DFT results

compound	symmetry	case	theory	remark	result
amorphous oxide of Ga and Zn in the atomic ratio 2:1	-	O atom (bonded to 3 Ga; 2.71 Å from the defect) at an O vacancy with one H 2.3 Å away (charge -1; as H on metal; the missing O was bonded to 2 Ga and 1 Zn; the metals nearest to the vacant site are Zn at 1.2 Å, Ga at 1.7 Å, Ga at 2.5 Å, Ga at 3.0 Å and Ga at 3.1 Å)	r2SCAN meta-GGA	not checked against measurements; a learned potential made the glass; metals trap two of the electrons; without the cell's charged background, about 0.2 eV higher per unit of positive charge; with the core hole its sign may differ	initial-state contribution to the O 1s binding energy shift from the average over O atoms in the defect-free film 0.20 eV; initial-state contribution to the O 1s binding energy shift, referenced to the same atom with no defect present -0.22 eV
hydroxylated α-quartz SiO$_2$(0001) (9.7 geminal silanols/nm²)	-	etch step (*O)2SiF2 + HCl(g) + NH3(g) → (*O)SiClF2 + *OH + NH3(g) (HCl breaking the Si-O back bond, with NH3 as the proton's relay), cell area 1.44 nm²	r2SCAN+rVV10	this method missed its lab check on barriers; a higher saddle may lie on the way; the saddle covers only a later part of the step	E(TS) − E(separated reactants) 0.15 eV
amorphous In-Ga oxide (In:Ga = 2:1)	-	O atom (bonded to 2 In and 2 Ga; 3.95 Å from the defect) at an O vacancy (charge 0; the missing O was bonded to 3 In; nearest metals In at 1.7 Å, In at 2.0 Å, In at 2.2 Å, In at 3.2 Å and In at 3.3 Å)	HSE06 on r2SCAN geometries	such values missed their lab check; a learned potential made the glass; the sign means little, as η is near 1	¹⁷O C_Q 2.63 MHz
tetragonal lead titanium oxide	-	Pt incorporated on the Pb sublattice, μ$_i$ = μ$_i$(pure element) for every species	r2SCAN with HSE06 band edges	not checked against measurements	midgap formation energy 2.87 eV; defect charge state q (E$_F$ at midgap) 0.00 e
In-Ga-Zn oxide (amorphous, 2:3:1 metal atomic ratio)	-	O atom (bonded to 1 In, 1 Ga and 1 Zn at 1.89 to 2.07 Å), no defects, quench #5	r2SCAN with semicore states	such values missed their lab check; a learned potential made the glass	¹⁷O C_Q 4.84 MHz
fluorinated ($\bar{1}$11)-oriented slab of monoclinic HfO$_2$ with 18.3 × 10¹⁴ fluorine atoms per cm²	-	reaction Hf(CH3COO)3* + F* + CH3COOH(g) → Hf(CH3COO)4* + HF(g) at a top Hf atom (originally bonded to 6 F; already out on the surface, 6.3 Å from its lattice site), with surface reconstruction, 1.31 nm² surface cell	r2SCAN+rVV10	not checked against measurements; crowded by its periodic images; includes a rearrangement of the surface; the surface has many rebuilt forms, and lower ones may exist; the surface is metastable, as it has a lower form	energy change on ligand uptake -0.24 eV
monoclinic HfO2	P21/c	In on Hf's site next to Nb on Hf's site, net spin 0 μB at charge 0 and 1 μB at charge -1	HISS	-	configuration coordinate displacement ΔQ for the 0/-1 transition 1.33 amu^½ Å; largest single-atom relaxation between charge states 0 and -1 0.10 angstrom
cubic yttrium(III) oxide	-	Cu incorporated on the Y sublattice, charge 0, spin 1, on the Y site with 6 O at a mean 2.28 Å, about S6 symmetry, nucleus: Cu with 6 O at 2.13 Å, part of the defect and with the most spin	r2SCAN on HSE06 geometries	-	net unpaired spin inside the atomic Voronoi polyhedron 0.929 electrons
In monomer on monolayer WSe$_2$	-	-	HSE06+D3(BJ)//r2SCAN+rVV10	the same calculation in r2SCAN+rVV10 missed its lab check on metal adatoms	atomic adsorption energy with respect to the isolated atom (negative means binding) -1.101 eV
Al(acac)(CH$_3$)$_2$* = Al(CH$_3$)$_2$* + acac* over Cu(111)	-	acac: acetylacetonate	harmonic transition-state theory on rev-vdW-DF2	this method missed its lab check on barriers; DFT didn't follow the whole path	200 °C forward rate constant, log10(k/s⁻¹) -2.8; 300 °C forward rate constant, log10(k/s⁻¹) 0.0; 400 °C forward rate constant, log10(k/s⁻¹) 1.9; log10 of the reverse reaction rate per site in s⁻¹ at unit coverages and 300 °C 11.8; log10 of the reactive sticking coefficient at 300 °C -11.1
Ni$_3$Si (trinickel silicide)	Pm$\bar{3}$m, cubic	Mo diffusion by exchange with a vacancy, substitutional on the Ni site, paired with V_Ni	optB86b-vdW on r2SCAN geometries	not checked against measurements	vacancy–solute binding energy, positive for attraction 0.26 eV
breaking of the Sc-N bond in a cluster model of ScN, Sc(OH)$_2$(H$_2$O)-NHSc(OH)$_2$(H$_2$O), on reaction with HF in the aqueous phase	-	extra explicit waters: 3, etchant: 1 M, path: new group binds to the metal first	PBE0-D3(BJ)/SMD//B3LYP-D4	this method missed its lab check; the metal has fewer neighbors than in many solids, so may react far more easily than its film; the metal may hold too few waters; ωB97M-V's barriers on metals are below measured ones; forms with a further bridge, which can be much lower, were left out	Gibbs free energy barrier at 25 °C (largest rise from the reactants or any preceding minimum) 45.1 kJ/mol; log10(k$_{Eyring}$/s⁻¹) per bond at 25 °C with 1 mol/L etchant 4.9
reaction Mo(CH2CHCH2)Cp(CO)2* + O* → MoCp(CO)2* + CH2CH(CH2)O* on Mo(110) precovered with 4.6 O per nm²	-	supercell area of 1.75 nm²	RPBE//rev-vdW-DF2	only an estimate, as no saddle converged	E$_a$ relative to separately adsorbed reactants 1.75 eV
extra Sb atom in amorphous sp²-bonded BN	-	averaged over cells with only the lowest-energy site of each counted	r2SCAN+rVV10 on r2SCAN geometries	not checked against measurements; the glass is a bond-switching model; the guest binds to a flaw of the glass in some cells	(2+/+) double donor level above the valence band 0.39 eV; (+/0) donor level above the valence band 0.45 eV
reaction Ni(CH2CHCH2)2* → Ni(CH2CHCH2)* + CH2CHCH2* on Ni-terminated δ-Ni2Si(100) (axes b < a < c) precovered with 2.9 N(CH3)2 per nm²	-	supercell area of 1.05 nm²	harmonic transition-state theory on r2SCAN+rVV10//rev-vdW-DF2	the same calculation in rev-vdW-DF2 missed its lab check on clean surfaces' barriers; the layer rearranges into a higher form than its reference, and a lower one may exist; an adsorbed state may be short-lived; DFT didn't follow the whole path; may be too fast, as any rise to the separated fragments isn't counted	200 °C forward rate constant, log10(k/s⁻¹) 10.0; 300 °C forward rate constant, log10(k/s⁻¹) 10.5; 400 °C forward rate constant, log10(k/s⁻¹) 10.9
a shorted capacitor of tetragonal (P42/nmc) HfO2 (100) between Rh(110) electrodes	-	8 cation planes thick, clamped to the polar phase's lattice, pseudocubic indices, fourfold axis in the plane along the polar phase's long axis, fcc Rh strained to fit the film, abrupt single-domain model	r2SCAN+rVV10	the same calculation in HSE06 missed its lab check	n-type Schottky barrier height Φ$_{Bn}$ (mean of the two interfaces) 2.25 eV; valence band offset to the electrode Fermi level, averaged over both interfaces 2.96 eV
gas-phase reaction [Sc(SiH3)3]2 → 2 Sc(SiH3)3	-	-	ωB97M-V//PBE0-D3(BJ)	not checked against measurements; unsure, as CCSD(T) disagrees	Gibbs free energy of reaction at 700 K and 1 bar 172 kJ/mol
tetragonal strontium titanium oxide	-	Ru incorporated on the Ti sublattice, +2 charge state, S = 1, near-C1 symmetry	DD-PBE0 on HSE06 geometries	some of the distortion may be the host's own	summed spin population Σρ(O) 0.72 electrons; summed spin population Σρ(Ru) 1.26 electrons; summed spin population Σρ(Sr) 0.01 electrons; summed spin population Σρ(Ti) 0.01 electrons
Pt(111)/a-HfO$_2$/Pt(111)	-	Pt atom (bonded to 9 Pt at 2.77 to 3.06 Å and 2 Hf at 2.88 to 3.15 Å; 2.9 Å from the defect's centre; 0.3 Å outside the electrode's outer plane) at H on O's site (1.9 Å into the amorphous HfO2 from the electrode's outer plane) in a stack	PBEsol ΔSCF on r2SCAN geometries	atoms' shifts narrowly missed their lab check; one small model of the interface; the stack has a lower, rebuilt form; includes a wider rearrangement of the stack; atoms move off their sites	Pt 4f core-level shift relative to the same atom in the defect-free structure -0.23 eV; initial-state term of ΔE$_B$(Pt 4f) relative to the same atom in the defect-free model -0.45 eV; Pt 4f chemical shift due to final-state effects, relative to the same atom in the defect-free system 0.22 eV
alpha-gallium(III) nitride	-	Ge incorporated on the Ga sublattice next to F at an interstitial site, charge 0, Cs symmetry, local vibrational mode: the 2nd highest of 8 found about its light atoms	PBEsol at r2SCAN's lattice	further local modes may be missing	wave number within the harmonic approximation 775 cm-1
hydrogen-passivated Si(100)-2×1 surface with one hydrogen atom on each dimer atom	-	etch step (*Si)2(*SiH)SiH + I(g) → (*Si)2(*SiH)Si• + HI(g) (I• taking H), cell area 1.18 nm²	r2SCAN+rVV10	the gas has taken charge in one state, which semilocal DFT tends to put too low; without the halogen atom's spin-orbit coupling	change in zero-point energy upon adsorption, before reaction 0 eV
the reaction CHCHC* → CHC* + CH* on Al-terminated Ni2Al3(10-11)	-	-	harmonic transition-state theory on RPBE//rev-vdW-DF2	a much lower path may exist	200 °C forward rate constant, log10(k/s⁻¹) -3.5; 300 °C forward rate constant, log10(k/s⁻¹) -0.6; 400 °C forward rate constant, log10(k/s⁻¹) 1.4; log10 of the reverse reaction rate per site in s⁻¹ at unit coverages and 300 °C -3.1
wurtzite zinc(II) oxide	-	Ru incorporated on the Zn sublattice, overall spin moment 4 μB when the defect charge is +2, 5 μB when it is +1, metastable arrangement when it is +2	r2SCAN meta-GGA	one vibration describes it poorly; from an extrapolated curve; such values missed their lab check	S (q = +2, from the q = +1 geometry) 30; S (q = +1, from the q = +2 geometry) 45
amorphous oxide of Ga and Zn in the atomic ratio 1:5	-	Zn atom (bonded to 5 O; 3.58 Å from the defect) at an O vacancy (charge 0; the missing O was bonded to 4 Zn; nearest metals Zn at 1.6 Å, Zn at 1.7 Å, Zn at 1.9 Å, Zn at 2.4 Å and Zn at 3.1 Å)	HSE06 on r2SCAN geometries	such values missed their lab check; a learned potential made the glass	C_Q (e²qQ/h) of ⁶⁷Zn 14.0 MHz